{"compound": "MgY2In", "space_group": "Immm", "method": "DFT (PBEsol)", "mean atomic volume [A^3/atom]": 25.6}
{"compound": "YPd6Zn", "space_group": "P4/mmm", "method": "optB88-vdW", "density of states within about 0.2 eV of the Fermi energy [states/eV per atom]": 0.948}